Crystal, Case, Theory, Remark, O K-edge absorption onset at a cross section of 0.25 Mb [eV], "O K-edge XAS intensity-weighted average energy (IWAE, 528–548 eV) [eV]", O K-edge NEXAFS peak position (1st of 3) [eV], "E_peak (O K-edge XAS, 2nd of 3 peaks) [eV]", O K-edge absorption peak energy (3rd of 3 peaks) [eV]
low-density amorphous structure of InGaZnO4 at 4.75 grams per cubic centimetre, "O atom (neighbours Ga at 1.84 Å (which has 4 O), Zn at 1.89 Å (3 O), In at 2.09 Å (4 O); 2.82 Å from the defect) at an O vacancy (charge +2; the missing O was bonded to 1 In, 1 Ga and 1 Zn; nearest metals In at 2.3 Å, Zn at 2.4 Å, Ga at 2.7 Å, Zn at 2.9 Å and Zn at 3.5 Å), broadened by 1 eV, energy scale aligned to the experimental peak of ZnO", LAK with a full core hole on r2SCAN geometries, such values missed their lab check; a learned potential made the glass; includes a lasting rearrangement of the glass, 531.94, 538.54, 533.0, 535.4, 537.4